DFT results

## RbAlN₄H₈ (P4/n), n-type carriers
HSE06+SOC results
Seebeck coefficient at 900 K (doping 1e+18 per cm³): -528 μV/K
Seebeck coefficient at 900 K (doping 1e+19 per cm³): -331 μV/K
Seebeck coefficient at 900 K (doping 1e+20 per cm³): -151 μV/K

## SrAgAs (P63/mmc), holes
HSE06+SOC results
Seebeck coefficient at 900 K (doping 1e+18 per cm³): 83 μV/K
Seebeck coefficient at 900 K (doping 1e+19 per cm³): 288 μV/K
Seebeck coefficient at 900 K (doping 1e+20 per cm³): 146 μV/K

## GeNb₃S₆ (P6₃/mcm), n-type carriers
HSE06+SOC results
Seebeck coefficient at 900 K (doping 1e+18 per cm³): 31 μV/K
Seebeck coefficient at 900 K (doping 1e+19 per cm³): 31 μV/K
Seebeck coefficient at 900 K (doping 1e+20 per cm³): 32 μV/K
Seebeck coefficient at 900 K (doping 1e+21 per cm³): 39 μV/K

## Ag₂CaF₈ (I422), n-type carriers
HSE06+SOC results
Seebeck coefficient at 900 K (doping 1e+18 per cm³): -826 μV/K
Seebeck coefficient at 900 K (doping 1e+19 per cm³): -627 μV/K
Seebeck coefficient at 900 K (doping 1e+20 per cm³): -429 μV/K
Seebeck coefficient at 900 K (doping 1e+21 per cm³): -232 μV/K

## Ta₂Ba₃O₈ (R-3m), n-type carriers
r2SCAN+SOC results
Seebeck coefficient at 900 K (doping 1e+18 per cm³): -538 μV/K
Seebeck coefficient at 900 K (doping 1e+19 per cm³): -341 μV/K
Seebeck coefficient at 900 K (doping 1e+20 per cm³): -160 μV/K
Seebeck coefficient at 900 K (doping 1e+21 per cm³): -79 μV/K

## HgCdSe2 (Cm), holes
HSE06+SOC results
Seebeck coefficient at 900 K (doping 1e+18 per cm³): -19 μV/K
Seebeck coefficient at 900 K (doping 1e+19 per cm³): 431 μV/K
Seebeck coefficient at 900 K (doping 1e+20 per cm³): 267 μV/K
Seebeck coefficient at 900 K (doping 1e+21 per cm³): 114 μV/K

## ScCuCaTe₂Se (Cmcm), holes
r2SCAN+SOC results
remark: The undoped crystal's own electrons and holes change the coefficient by 10 μV/K or more up to 10¹⁸ per cm³ at 600 K and up to 10¹⁹ at 900 K, and the second set's often at heavier doping and lower temperature too. Those values hang on the gap, and on giving electrons and holes the same relaxation time. r2SCAN usually makes a gap too narrow. HSE06 gives these bands a gap of 0.84 eV
Seebeck coefficient at 900 K (doping 1e+18 per cm³): 80 μV/K
Seebeck coefficient at 900 K (doping 1e+19 per cm³): 272 μV/K
Seebeck coefficient at 900 K (doping 1e+20 per cm³): 213 μV/K
Seebeck coefficient at 900 K (doping 1e+21 per cm³): 85 μV/K

## BaCa(BO3)F (Cm), holes
r2SCAN+SOC results
Seebeck coefficient at 900 K (doping 1e+18 per cm³): 736 μV/K
Seebeck coefficient at 900 K (doping 1e+19 per cm³): 537 μV/K
Seebeck coefficient at 900 K (doping 1e+20 per cm³): 338 μV/K
Seebeck coefficient at 900 K (doping 1e+21 per cm³): 130 μV/K

## orthorhombic barium orthosilicate (Pnma), n-type carriers
r2SCAN+SOC results
Seebeck coefficient at 900 K (doping 1e+18 per cm³): -638 μV/K
Seebeck coefficient at 900 K (doping 1e+19 per cm³): -441 μV/K
Seebeck coefficient at 900 K (doping 1e+20 per cm³): -257 μV/K
Seebeck coefficient at 900 K (doping 1e+21 per cm³): -140 μV/K

## ordered PbZr₀.₅Ti₀.₅O₃ (R3m), n-type carriers
HSE06+SOC results
Seebeck coefficient at 900 K (doping 1e+18 per cm³): -706 μV/K
Seebeck coefficient at 900 K (doping 1e+19 per cm³): -508 μV/K
Seebeck coefficient at 900 K (doping 1e+20 per cm³): -317 μV/K
Seebeck coefficient at 900 K (doping 1e+21 per cm³): -162 μV/K

## Mo₂Ba₃O₉ (R-3c), holes
HSE06+SOC results
remark: The holes are so heavy that they may hop rather than move in bands, which the calculation assumes
Seebeck coefficient at 900 K (doping 1e+18 per cm³): 806 μV/K
Seebeck coefficient at 900 K (doping 1e+19 per cm³): 608 μV/K
Seebeck coefficient at 900 K (doping 1e+20 per cm³): 410 μV/K
Seebeck coefficient at 900 K (doping 1e+21 per cm³): 212 μV/K

## La3Ga5HfO14 (P321), electrons
r2SCAN+SOC results
Seebeck coefficient at 900 K (doping 1e+18 per cm³): -532 μV/K
Seebeck coefficient at 900 K (doping 1e+19 per cm³): -335 μV/K
Seebeck coefficient at 900 K (doping 1e+20 per cm³): -154 μV/K

## Au₂SbS₂ (C2/m), n-type carriers
r2SCAN+SOC results
remark: The undoped crystal's own electrons and holes change the coefficient by 10 μV/K or more up to 10¹⁹ per cm³ at 900 K, and the second set's often at heavier doping and lower temperature too. Those values hang on the gap, and on giving electrons and holes the same relaxation time. r2SCAN usually makes a gap too narrow. HSE06 gives these bands a gap of 1.18 eV
Seebeck coefficient at 900 K (doping 1e+18 per cm³): -376 μV/K
Seebeck coefficient at 900 K (doping 1e+19 per cm³): -374 μV/K
Seebeck coefficient at 900 K (doping 1e+20 per cm³): -189 μV/K
Seebeck coefficient at 900 K (doping 1e+21 per cm³): -51 μV/K

## Cu2SiS3 (Cmc21), holes
r2SCAN+SOC results
Seebeck coefficient at 900 K (doping 1e+18 per cm³): 716 μV/K
Seebeck coefficient at 900 K (doping 1e+19 per cm³): 519 μV/K
Seebeck coefficient at 900 K (doping 1e+20 per cm³): 325 μV/K
Seebeck coefficient at 900 K (doping 1e+21 per cm³): 162 μV/K

## barium calcium tungstate (Ba₂CaWO₆) (I4/m), holes
r2SCAN+SOC results
Seebeck coefficient at 900 K (doping 1e+18 per cm³): 875 μV/K
Seebeck coefficient at 900 K (doping 1e+19 per cm³): 677 μV/K
Seebeck coefficient at 900 K (doping 1e+20 per cm³): 479 μV/K
Seebeck coefficient at 900 K (doping 1e+21 per cm³): 280 μV/K

## iron monosilicide (FeSi) (Pm-3m), holes
r2SCAN+SOC results
remark: The undoped crystal's own electrons and holes change the coefficient by 10 μV/K or more up to 10²¹ per cm³ at 300 K, up to 10²¹ at 600 K and up to 10²¹ at 900 K, and the second set's often at heavier doping and lower temperature too. Those values hang on the overlap, and on giving electrons and holes the same relaxation time
Seebeck coefficient at 900 K (doping 1e+18 per cm³): 22 μV/K
Seebeck coefficient at 900 K (doping 1e+19 per cm³): 22 μV/K
Seebeck coefficient at 900 K (doping 1e+20 per cm³): 24 μV/K
Seebeck coefficient at 900 K (doping 1e+21 per cm³): 33 μV/K